r²SCAN run on ScLi2SbS4 (#10) finished: compression modulus = 54 GPa
PBEsol run on NbZr4C4 (#87) finished: compression modulus = 204 GPa